DFT results

Task: estimate the r2SCAN meta-GGA result for a neutral Ti vacancy defect (11-fold site) in Ti3Bi (C2) (32-atom simulation cell).
Answer: DOS within ~0.4 eV of E_F 1.040 states/eV per atom

Q: What does r2SCAN meta-GGA give for Y5Bi4Se (I4/m)?
A: The DOS within ~0.4 eV of E_F is 0.251 states/eV per atom.

Task: estimate the rMS-RPBEl result for Nb2VWC3 (R3m).
Answer: DOS within ~0.4 eV of E_F 0.395 states/eV per atom

Task: estimate the DFT (PBEsol) result for Ta3Nb8 (C2/m).
Answer: DOS within ~0.4 eV of E_F 1.375 states/eV per atom

Task: estimate the r2SCAN meta-GGA result for a neutral Ge vacancy defect (site 2 of 3) in Ca2Pt3AuGe4 (P-4m2) (30-atom simulation cell).
Answer: DOS within ~0.4 eV of E_F 0.405 states/eV per atom

Q: What does DFT (PBEsol) give for a neutral vanadium vacancy defect in V2TaNb2C5 (C2/m) (30-atom simulation cell)?
A: The DOS within ~0.4 eV of E_F is 0.357 states/eV per atom.

Q: What does r²SCAN+rVV10 give for Cu replacing Fe (site 2 of 2) in MnFe4Ni15 (P4/mmm) (Cu doping level: 12.5%)?
A: The DOS within ~0.4 eV of E_F is 0.556 states/eV per atom, the spin polarization ratio near the Fermi energy is -51.65 %, the net magnetic moment of the simulation cell (spin only) is 49.55 μB and the highest spin moment of any atom is 3.630 μB.

Task: estimate the r2SCAN meta-GGA result for Mn replacing Ta (site 1 of 4) in Ta8Nb2C5 (P-1) (1 in every 16 substituted).
Answer: DOS within ~0.4 eV of E_F 0.302 states/eV per atom, spin polarization ratio near the Fermi energy 11.95 %, net magnetic moment of the simulation cell (spin only) 2.799 μB and highest spin moment of any atom 3.124 μB

Task: estimate the HSE06 hybrid DFT result for Ga replacing Sn in SrMg2SnSi (I4mm) (1 in every 5 substituted).
Answer: DOS within ~0.4 eV of E_F 0.254 states/eV per atom

Task: estimate the vdW-DF-cx result for Co replacing Cr in CrWN2 (Cm) (1 in every 8 substituted).
Answer: DOS within ~0.4 eV of E_F 0.424 states/eV per atom, spin polarization ratio near the Fermi energy 5.10 %, net magnetic moment of the simulation cell (spin only) 1.209 μB and highest spin moment of any atom 2.370 μB

Q: What does MS0 give for Cd6SSe5 (Cmmm)?
A: The DOS within ~0.4 eV of E_F is 0.278 states/eV per atom.

Q: What does DFT-LDA give for hexagonal vanadium diboride?
A: The DOS within ~0.4 eV of E_F is 0.404 states/eV per atom.

Task: estimate the rev-vdW-DF2 result for a neutral Pt vacancy defect (site 2 of 3) in Pt5PdTe12 (C2/m) (36-atom simulation cell).
Answer: DOS within ~0.4 eV of E_F 0.386 states/eV per atom

Task: estimate the r²SCAN+rVV10 result for neutral antisite Mn on the Fe sublattice (site 2 of 3) in MnFe3B4 (Pmm2) (32-atom simulation cell).
Answer: DOS within ~0.4 eV of E_F 0.403 states/eV per atom, spin polarization ratio near the Fermi energy -29.79 %, net magnetic moment of the simulation cell (spin only) 33.5 μB and highest spin moment of any atom 2.507 μB

Q: What does DFT (PBEsol) give for I replacing Te in MgPd5Te (P4/mmm) (1 in every 4 substituted)?
A: The DOS within ~0.4 eV of E_F is 0.324 states/eV per atom.

Q: What does AM05 give for CaNbO3 (R3c)?
A: The DOS within ~0.4 eV of E_F is 0.334 states/eV per atom.

Task: estimate the mBEEF result for a neutral Pt vacancy defect (site 5 of 5) in NbMnPt14 (P4/mmm) (32-atom simulation cell).
Answer: DOS within ~0.4 eV of E_F 0.972 states/eV per atom, spin polarization ratio near the Fermi energy 6.61 % and highest spin moment of any atom 4.155 μB

Q: What does r2SCAN meta-GGA give for NbW2CN2 (Amm2)?
A: The DOS within ~0.4 eV of E_F is 0.294 states/eV per atom.

Q: What does r²SCAN+SOC give for Hf replacing Ti (site 1 of 2) in Ti6NbMoC4 (R3m) (1 in every 12 substituted)?
A: The DOS within ~0.4 eV of E_F is 0.680 states/eV per atom.

Q: What does r2SCAN meta-GGA give for Ba3Nb2TiO9 (P-3m1)?
A: The DOS within ~0.4 eV of E_F is 0.248 states/eV per atom.

Q: What does HSE06 hybrid DFT give for Ca4AgAuCu8As6 (I-42m)?
A: The DOS within ~0.4 eV of E_F is 0.220 states/eV per atom.

Q: What does r2SCAN meta-GGA give for Si substituting for Ga in AgCu2GaS4 (I-42m) (1 in 4)?
A: The DOS within ~0.4 eV of E_F is 0.603 states/eV per atom.

Q: What does DFT (PBEsol) give for Mo replacing Ta in TaNi3 (P63/mmc) (1 in every 6 substituted)?
A: The DOS within ~0.4 eV of E_F is 0.606 states/eV per atom.

Task: estimate the r2SCAN meta-GGA result for a neutral N interstitial in Pt3Ag (P-6m2) (36-atom simulation cell).
Answer: DOS within ~0.4 eV of E_F 0.931 states/eV per atom

Task: estimate the HSE06 hybrid DFT result for P substituting for Te (next to 2 Cu and 2 Zr) in Cu2ZrTe3 (C2/m) (1 in 12).
Answer: DOS within ~0.4 eV of E_F 0.217 states/eV per atom

Task: estimate the r²SCAN+SOC result for a neutral H interstitial in In5Ga3Te8 (I4/mmm) (32-atom simulation cell).
Answer: DOS within ~0.4 eV of E_F 0.365 states/eV per atom

Task: estimate the HSE06 hybrid DFT result for FeMn2S4 (Cm).
Answer: DOS within ~0.4 eV of E_F 0.038 states/eV per atom, spin polarization ratio near the Fermi energy 6.73 % and highest spin moment of any atom 4.396 μB

Q: What does r2SCAN meta-GGA give for Cd replacing Al (4-fold site) in LaAl (Cmcm) (Cd doping level: 25%)?
A: The DOS within ~0.4 eV of E_F is 0.641 states/eV per atom.

Q: What does HSE06 hybrid DFT give for Sc6ZnBi2 (P-62m)?
A: The DOS within ~0.4 eV of E_F is 0.780 states/eV per atom.

Task: estimate the DFT-LDA result for Mg2Ni3B (R-3m).
Answer: DOS within ~0.4 eV of E_F 0.475 states/eV per atom

Q: What does r²SCAN+SOC give for Si substituting for Al in Cu9GaAl2 (P4/mmm) (1 in 8)?
A: The DOS within ~0.4 eV of E_F is 0.277 states/eV per atom.

Task: estimate the DFT-LDA result for Zn replacing Hg in Pd5HgP (P4/mmm) (1 in every 4 substituted).
Answer: DOS within ~0.4 eV of E_F 0.421 states/eV per atom